formula; symmetry; theory; remark; result
KCoMnCl5; C2/c; r²SCAN+U+rVV10; -; energy separation to the next valence band of the same spin 0.01 eV
triclinic C7H6BFO2; P-1; r²SCAN + spin-orbit coupling; -; "VB spin splitting 0.00 meV; linear-in-k valence-band spin-splitting parameter 0.00 eV Å; spin splitting ΔCB 0.00 meV; spin-splitting coefficient α for conduction electrons 0.00 eV Å"
Sc4Pt2Ga; R-3m; r²SCAN; metallic, and in good metals electrons carry most of the heat; "K/G 2.72; longitudinal speed of sound 4.57 km s⁻¹; transverse sound velocity 2.27 km s⁻¹; average elastic wave velocity vm 2.55 km s⁻¹; Debye temperature 281 K; κ_min 0.69 W/m-K"
orthorhombic Bi5InCa2; Cmmm; r²SCAN+rVV10; -; "average QTAIM atomic volume of Ca 15.2 Å^3; average QTAIM atomic volume of In 27.9 Å^3; average QTAIM atomic volume of Bi 35.4 Å^3"
orthorhombic CuLuSrTeSe2; Cmcm; r²SCAN+rVV10; -; "average QTAIM atomic volume of Sr 19.7 Å^3; average QTAIM atomic volume of Lu 14.7 Å^3; average QTAIM atomic volume of Cu 14.6 Å^3; average QTAIM atomic volume of Te 37.6 Å^3; average QTAIM atomic volume of Se 33.9 Å^3"
tetragonal Ta3Ba2KO10; P4/mmm; r²SCAN; -; "nearest-neighbour Ta–O distance 1.76 angstrom; nearest-neighbour Ba–O distance 2.77 angstrom; nearest-neighbour K–O distance 3.14 angstrom"
orthorhombic AlBa2LiSi2; Ibam; r²SCAN; -; "principal EFG component Vzz at the Li site 0.07 ×10²¹ V/m²; η of the EFG at Li 0.35; Li quadrupolar coupling magnitude 0.072 MHz; highest Li NQR frequency 0.037 MHz; principal EFG component Vzz at the Ba site 4.11 ×10²¹ V/m²; η of the EFG at Ba 0.78"
cubic LaKFr2Cl6; Fm-3m; r²SCAN+rVV10; -; "ΔE_hull 30 meV per atom; ρ 3.77 g/cm^3; formation energy with SOC -2.511 eV per atom"